{"formula": "HfTiN2S", "sg": "I4mm", "case": "ε_biax = +1% in the (001) plane, all other strains zero", "xc": "DFT-HSE06", "avg. NN distance r_NN [Å]": 2.099, "shortest Ti–neighbor distance in the first coordination shell [Å]": 2.052, "largest Ti–ligand distance in the first coordination shell [Å]": 2.233}
{"formula": "Ta5W3 intermetallic", "sg": "Cmmm", "xc": "DFT-PBEsol", "remark": "without LO-TO splitting", "highest optical phonon frequency at Γ [cm⁻¹]": 199}